Calculated properties

1. alpha-quartz SiO2 in P3221, C on O's site next to P on Si's site, charge +1, spin 1, about C1 symmetry, nucleus: O with 1 P at 1.53 Å and 1 Si at 1.68 Å, 2.66 Å from the atom with the most spin: r2SCAN on HSE06 geometries eQV_zz/h at the ¹⁷O nucleus -6.96 MHz, atomic spin population (Voronoi partitioning) 0.058 electrons
2. wurtzite OZn in P6_3mc, defect pair of a vacancy on the Zn sublattice and a vacancy on the O sublattice (V_Zn–V_O), charge +1, spin 1/2, about C1 symmetry, nucleus: O with 3 Zn at 1.99 to 2.00 Å, with the most spin: r2SCAN on HSE06 geometries eQV_zz/h at the ¹⁷O nucleus -6.15 MHz, atomic spin population (Voronoi partitioning) 0.530 electrons
3. GaInO4Zn in P2/m, O self-interstitial (O_i), Ga and Zn ordered in rows, charge -1, spin 1/2, about Cs symmetry, nucleus: O with 1 Ga at 1.92 Å, 2 Zn at 1.95 to 1.96 Å and 1 O at 2.08 Å, part of the defect and with the most spin: r2SCAN on HSE06 geometries (remark: this charge is never the stable one; the state is in doubt) eQV_zz/h at the ¹⁷O nucleus -6.38 MHz, atomic spin population (Voronoi partitioning) 0.478 electrons
4. α-Al2O3 in R-3c, Cu interstitial (Cu_i), charge 0, spin 1/2, about C1 symmetry, nucleus: O with 4 Al at 1.84 to 2.10 Å and 1 Cu at 2.35 Å, 2.1 Å from the atom with the most spin: DFT-HSE06 (remark: this charge is never the stable one; the sign means little, as η is near 1) eQV_zz/h at the ¹⁷O nucleus 2.53 MHz, quadrupolar asymmetry parameter ηQ 0.93
5. baddeleyite-type HfO2, defect pair of a vacancy on the O sublattice and In substituting for Hf (V_O–In_Hf), charge 0, spin 1/2, on the O site with 3 Hf at a mean 2.08 Å, about C1 symmetry, nucleus: O with 3 Hf at 2.10 to 2.21 Å and 1 In at 2.29 Å, 2.29 Å from the atom with the most spin: r2SCAN on HSE06 geometries (remark: this charge is never the stable one) eQV_zz/h at the ¹⁷O nucleus -1.49 MHz, atomic spin population (Voronoi partitioning) 0.028 electrons
6. HfSiO4 in I41/amd, Si on Hf's site, charge -1, spin 1/2, about C1 symmetry, nucleus: O with 2 Si at 1.67 to 1.78 Å and 1 Hf at 2.22 Å, 1.78 Å from the atom with the most spin: r2SCAN on HSE06 geometries eQV_zz/h at the ¹⁷O nucleus 4.16 MHz, atomic spin population (Voronoi partitioning) 0.030 electrons
7. c-In2O3, vacancy on the In sublattice (V_In), charge +2, spin 3/2, on the In site with 6 O at a mean 2.19 Å, about C2 symmetry, nucleus: O with 1 O at 1.31 Å and 1 In at 2.47 Å, 3.51 Å from the atom with the most spin, mean of 2 alike: r2SCAN on HSE06 geometries (remark: a lower, rearranged state exists; the state is in doubt; the ground state is unsure; the sign means little, as η is near 1) eQV_zz/h at the ¹⁷O nucleus -14.1 MHz
8. HfZrO4 in Pc, F on O's site next to interstitial H, polar orthorhombic phase, Hf and Zr in alternate (001) planes, charge -1, spin 1/2, on the O site with 1 Hf and 2 Zr at a mean 2.11 Å, about C1 symmetry, nucleus: O with 2 Hf at 2.04 to 2.08 Å, 1 Zr at 2.17 Å and 1 H at 2.32 Å, 3.38 Å from the atom with the most spin: r2SCAN on HSE06 geometries (remark: this charge is never the stable one) eQV_zz/h at the ¹⁷O nucleus 1.81 MHz, atomic spin population (Voronoi partitioning) 0.049 electrons
9. rutile O2Ti, Al substituting for Ti (Al_Ti), charge +1, spin 1, about Cs symmetry, nucleus: O with 2 Ti at 1.90 to 2.01 Å and 1 Al at 1.91 Å, 2.68 Å from the atom with the most spin: DFT-HSE06 (remark: the sign means little, as η is near 1) eQV_zz/h at the ¹⁷O nucleus -1.96 MHz, quadrupolar asymmetry parameter ηQ 0.97
10. monoclinic O2Zr in P2_1/c, defect pair of the H interstitial and N substituting for O (H_i–N_O), charge +1, spin 1/2, on the O site with 3 Zr at a mean 2.09 Å, about C1 symmetry, nucleus: O with 3 Zr at 2.05 to 2.20 Å, 2.64 Å from the atom with the most spin: r2SCAN on HSE06 geometries (remark: this charge is never the stable one; the sign means little, as η is near 1) eQV_zz/h at the ¹⁷O nucleus -1.33 MHz
11. β-Ga2O3 in C2/m, C on O's site next to N on O's site, charge 0, spin 1/2, on the O site with 3 Ga at a mean 1.87 Å and the O site with 3 Ga at a mean 1.87 Å, about Cs symmetry, nucleus: O with 3 Ga at 1.84 to 1.96 Å, 3.11 Å from the atom with the most spin, mean of 2 alike: r2SCAN on HSE06 geometries (remark: this charge is never the stable one) eQV_zz/h at the ¹⁷O nucleus 6.78 MHz, atomic spin population (Voronoi partitioning) 0.033 electrons